Calculated properties

We ran r2SCAN for the defects, against the other code's G0W0 band edges on Ba7W4O19 (C2/m, #12) and found that its Fermi-level limit for hole doping measured upward from the one-shot GW valence band top is 1.68 eV and its n-type doping limit below the G0W0 CBM is 0.21 eV.

We ran DFT-r2SCAN on In5Te (Cm, #8) and found that its net magnetization is 0.00 μ_B/atom.

We ran r2SCAN+U on Mg7NiMo16O32 (C2, #5) and found that its bulk modulus B0 is 159 GPa.

We ran DFT-r2SCAN on Ni6S5 (Cmc21, #36) and found that its cell volume per atom is 14.1 Å³/atom.